{"formula": "ferroelectric orthorhombic HfO2", "case": "v_O defect, charge -1, spin 1/2, on the O site with 4 Hf at a mean 2.18 Å, about C1 symmetry, nucleus: Hf with 6 O at 2.05 to 2.23 Å, 3.22 Å from the atom with the most spin", "xc": "PBEsol on HSE06 geometries", "remark": "hardly checked against measurements for such a metal; the electron may be partly the host's own; the orbital term is left out, and may be large; the isotropic part lacks core polarization", "¹⁷⁷Hf isotropic hyperfine parameter a_iso [MHz]": 12.9, "¹⁷⁷Hf dipolar HFC A_dip (A∥ = A_iso + 2A_dip) [MHz]": 5.96}